Task: estimate the GGA-PBEsol result for a substitutional nickel impurity at the aluminum site (Ni_Al) in cubic RuPdGaAl (F4̄3m, No. 216) (12.5% Ni).
Answer: D(E) averaged from about 0.4 eV below to about 0.4 eV above EF 0.415 states/eV per atom